A neutral vacancy on the Rh sublattice (V_Rh) (site 3 of 4) in Ti₂MoRh₉ in P4/mmm, tetragonal (48-atom host supercell, chemical potentials taken from the elemental phases) was studied in r2SCAN+SOC (remark: doubtful: it includes the strain energy of another functional's geometry), where its energy of formation equals 2.85 eV.
Within DFT-PBEsol, neutral O in an interstitial position (Oᵢ) in potassium tetrafluoromanganate(III) in P2₁/c, monoclinic (24-site supercell) is found to have a calculated largest spacing between adjacent energy levels near the Fermi level of 1.009 eV and a calculated electronic gap between occupied and empty levels of 1.009 eV.
Within DFT-PBEsol, the (101̄0) surface plane of ScZr₂Zn₆ in P6/mmm, hexagonal (12.8-Å-thick slab) is found to have a work function of 4.44 eV.
Within DFT-r2SCAN, TlO₃Br in R3m, rhombohedral is found to have a V/N of 17.8 Å3/atom.